Simulation summary

compound & space group & case & functional & result \\
\hline
Sc5IrIn4 & P4/mmm & -0.5% biaxial strain in the (001) plane & MACE-MPA-0 (machine-learned potential) & energy relative to the unstrained structure 0.218 meV/atom; ⟨σ$_{∥}$⟩ (tension positive) -0.342 GPa \\
RbZn$_{4}$As$_{3}$ & P4/mmm & (001) in-plane biaxial strain of +0.5% & MACE-MPA-0 (machine-learned potential) & energy relative to the unstrained structure 0.237 meV/atom; ⟨σ$_{∥}$⟩ (tension positive) 0.318 GPa \\
BiNbO4 & P-1 & -1% biaxial strain in the (010) plane & r²SCAN & energy relative to the unstrained structure 1.945 meV/atom; ⟨σ$_{∥}$⟩ (tension positive) -1.948 GPa \\
GaSbO$_{4}$ & C2/m & +1.5% [010]/[001] shear strain & PET-OMat-S (machine-learned potential) & energy relative to the unstrained structure 0.408 meV/atom; shear stress τ 0.664 GPa \\
orthorhombic tridymite (SiO$_{2}$) & C222$_{1}$ & (010) in-plane biaxial strain of +2.4% & PBEsol & energy relative to the unstrained structure 1.453 meV/atom; ⟨σ$_{∥}$⟩ (tension positive) 0.794 GPa \\
In$_{3}$PAs$_{2}$ & Imm2 & (001) in-plane biaxial strain of -1.6% & r²SCAN & energy relative to the unstrained structure 3.868 meV/atom; ⟨σ$_{∥}$⟩ (tension positive) -1.413 GPa \\
Mg$_{6}$BiSbN & F-43m & under biaxial strain of +3% in the (001) plane, other dimensions fixed & PET-OMat-S (machine-learned potential) & energy relative to the unstrained structure 10.67 meV/atom; ⟨σ$_{∥}$⟩ (tension positive) 2.622 GPa \\
LuZnPO & R-3m & +2.4% axial strain along [0001] at fixed cross-section & PBEsol & energy relative to the unstrained structure 5.194 meV/atom; stress along the uniaxial loading direction (positive for tension) 4.544 GPa \\
TaNb$_{6}$ & I4/mmm & (001) in-plane biaxial strain of +1.6% & MACE-MPA-0 (machine-learned potential) & energy relative to the unstrained structure 6.082 meV/atom; ⟨σ$_{∥}$⟩ (tension positive) 3.176 GPa \\
YMn2SnSi & I4mm & -1% uniaxial strain along [110] & PET-OMat-S (machine-learned potential) & energy relative to the unstrained structure 0.864 meV/atom; stress along the uniaxial loading direction (positive for tension) -1.569 GPa \\
Lu$_{2}$Sc$_{6}$SbAs$_{7}$ & Imm2 & -2% strain applied along the [010] axis & r²SCAN & energy relative to the unstrained structure 5.400 meV/atom; stress along the uniaxial loading direction (positive for tension) -4.120 GPa \\
C & R-3m & +0.5% strain applied along the [0001] axis & GFN1-xTB (tight binding) & energy relative to the unstrained structure 0.021 meV/atom; stress along the uniaxial loading direction (positive for tension) 0.134 GPa \\